{"compound": "Zr2FeSi3", "space_group": "P6_3/mmc, no. 194", "method": "optB86b-vdW", "remark": "doubtful: it includes the strain energy of another functional's geometry", "formation enthalpy [eV per atom]": -0.68}
{"compound": "La2PtO4", "space_group": "I4/mmm, no. 139", "method": "HSE06 hybrid DFT", "remark": "doubtful", "theoretical electronic band gap [eV]": 0.86}
{"compound": "Ru2CuAl", "space_group": "P2/m, no. 10", "method": "r2SCAN meta-GGA", "remark": "doubtful", "mean Fermi velocity ⟨vF⟩ [10⁵ m/s]": 2.995}
{"compound": "AgCuZnGeTe4", "space_group": "I-4, no. 82", "system": "-2% biaxial strain in the (001) plane", "method": "r2SCAN meta-GGA", "lattice parameter along the a axis [Å]": 6.006, "cell length c [Å]": 12.58, "density [g/cm3]": 5.997, "mean distance to the closest neighbouring atom [Å]": 2.598, "minimum distance from Cu to its nearest neighbors [Å]": 2.552, "largest Cu–ligand distance in the first coordination shell [Å]": 2.552}